First-principles data

formula & case & theory & shortest central atom–ligand distance d(Pt–C) [Å] & longest center-to-ligand Pt–C distance [Å] & distance from the platinum centre to a ligand oxygen atom [Å] & C–Pt–C angle [°] & narrowest C–Pt–O angle [°] & maximum C–Pt–O valence angle [°] \\
\hline
gaseous Pt(CO)2(thf)⁺ & doublet, cation of: dicarbonyl(tetrahydrofuran)platinum & ωB97X-D3(BJ) & 1.911 & 1.985 & 2.087 & 98 & 101 & 160 \\